Calculated properties

According to AM05, half-Heusler ScNiSb in F-43m has a hole conductivity effective mass (directional harmonic mean) of 0.355 mₑ. According to DFT-PBE, rock-salt CaO (uniaxial strain ε = +1.6% along [111]) has a hole conductivity effective mass (directional harmonic mean) of 0.873 mₑ, an energy difference ΔE with respect to the unstrained lattice of 1.994 meV atom⁻¹ and a σ_uniaxial (tensile > 0) of 2.961 GPa.